Simulation summary

At the r2SCAN+rVV10 level, the band of the bend of OH bonded to two Hf (the highest in wavenumber of 4 such; one mode per cell) at the reacting site after the step O-H* + O-Hf(OH)3* → (O)2Hf(OH)2* + H2O (earlier: HfCl4 binds at O-H and loses Cl as HCl, then H2O replaces the grafted group's Cl with OH, releasing HCl (three times)) on hydroxylated monoclinic HfO2(-111), with 2.3 terminal OH and 2.3 bridging OH per nm² (1.3 nm² cell) (remark: such values missed their lab check in r2SCAN+rVV10; the product may have lower forms) shows a wave number (harmonic) of 1076 cm⁻¹ and an ω_harm (D in place of H) of 780 cm⁻¹. At the r2SCAN+rVV10 level, the band of the Hf-O stretch of O bonded to Hf and Zn (mixed with the motion of the slab's own bonds; one mode per cell) at the reacting site after the step Zn-O-H* + Hf(NMe2)4 → Zn-O-Hf(NMe2)3* + HNMe2 (earlier: ZnMe2 binds at O-H and loses Me as CH4, then H2O replaces the grafted group's Me with OH, releasing CH4) on OH-terminated α-cristobalite SiO₂(101) with 4.9 single Si-OH groups per nm² (A_cell = 1.6 nm²) (remark: such values missed their lab check in r2SCAN+rVV10; the product may have lower forms; less sure, as it couples to atoms that were held) shows a wave number (harmonic) of 739 cm⁻¹ and an ω_harm (D in place of H) of 740 cm⁻¹. At the PBEsol at r2SCAN's lattice level, a F–Ca defect pair (FN–CaGa) in wurtzite gallium(III) nitride (charge +1, Cs symmetry, local vibrational mode: the only one, mainly a stretch of Ca-F, in a phonon gap) (remark: its lab check passed, but had no case like this) shows a wave number within the harmonic approximation of 397 cm⁻¹. At the DFT (PBEsol) level, the band of the Si-Si stretch of SiH3 bonded to Si (mixed with the Si-Si stretch of SiH2 bonded to two Si; motion of the slab's own bonds; one mode per cell) at the reacting site before the step Si2H5* → SiH* + SiH4(g) (at two bonded surface atoms (Si-Si2H5 and Si-H)) on otherwise H-saturated Si(110) surface (A_cell = 1.3 nm²) (remark: less sure, as it couples to atoms that were held) shows a wave number (harmonic) of 400 cm⁻¹. At the RPBE level, a H–Mo defect pair (Hᵢ–Mo_W) in 2H-tungsten diselenide (space group P6₃/mmc, No. 194) (2H polytype, at the measured lattice, charge +1, Cs symmetry, local vibrational mode: the highest of 3 found about its light atoms) shows a wave number within the harmonic approximation of 1350 cm⁻¹. According to r2SCAN+rVV10, a gain peak (mostly the antisymmetric C-H stretch of CH3 bonded to C) in the infrared difference spectrum (after less before, reacting groups only, field normal to the surface, 20 cm-1 line width) of the step ZnEt2 → ZnEt* + Et* on Mo(110) (clean) (A_cell = 1.1 nm²) (remark: such values missed their lab check in r2SCAN+rVV10; the product may have lower forms) has a wave number (harmonic) of 3016 cm⁻¹. At the PBEsol at r2SCAN's lattice level, B on Ga's site next to Te on As's site in zinc-blende GaAs (space group F-43m) (charge +1, C3v symmetry, local vibrational mode: the highest of 2, 2-fold degenerate) shows a harmonic mode frequency ω (64-site supercell, Brillouin zone sampled at one point) of 530 cm⁻¹. According to DFT (r2SCAN), Hf on Y's site next to interstitial H in cubic Y2O3 (space group Ia-3) (charge 0, C1 symmetry, local vibrational mode: the highest of 3) has a wave number within the harmonic approximation of 1169 cm⁻¹ and a harmonic frequency with the defect's H replaced by D of 837 cm⁻¹. At the r2SCAN+rVV10 level, the band of the free S-H stretch of hydrogen-bonded SH2 bonded to Zn (one mode per cell) at the reacting site after the step S-H* + HfCl4 → S-HfCl3* + HCl on ZnS(110) (B3 structure) with a partially dissociated H₂S layer (1:1 with surface Zn, one-third present as SH + H) (A_cell = 1.2 nm²) (remark: the product may have lower forms) shows a wave number (harmonic) of 2614 cm⁻¹ and an ω_harm (D in place of H) of 1876 cm⁻¹. At the rev-vdW-DF2 level, the band of the bend of OH bonded to Ga and In (the 3rd highest in wavenumber of 4 such; one mode per cell) at the reacting site before the step O-SiH2(NEt2)* + H2O → O-SiH2(OH)* + HNEt2 (earlier: SiH2(NEt2)2 binds at O-H and loses NEt2 as HNEt2) on a-InGaZnO₄ with 6.9 surface OH sites per nm² (A_cell = 1.2 nm²) (remark: such values missed their lab check in r2SCAN+rVV10; one small patch, and a learned potential made the glass) shows a wave number (harmonic) of 795 cm⁻¹. At the DFT (r2SCAN) level, a P-on-Ga antisite (PGa) in 3C-gallium(III) phosphide (charge +1, Td symmetry, local vibrational mode: the highest of 2, mostly of atoms other than the defect's P, in a phonon gap) (remark: its lab check passed, but had no case like this; the cell may be too small) shows a wave number within the harmonic approximation of 291 cm⁻¹ and a harmonic mode frequency ω (64-site supercell, Brillouin zone sampled at one point) of 278 cm⁻¹. According to r2SCAN+rVV10, the band of the C-C stretch of CH3 bonded to C (2 modes per cell) at the reacting site before the step ZnEt* → Zn* + Et* (earlier: ZnEt2 dissociates at its bond to Et) on Ir(111) (clean) (A_cell = 1.0 nm²) (remark: such values missed their lab check in r2SCAN+rVV10; noisy force constants) has an intensity-weighted ⟨ν̃_harm⟩ of 1006 cm⁻¹ and an ω_harm (D in place of H) of 882 cm⁻¹.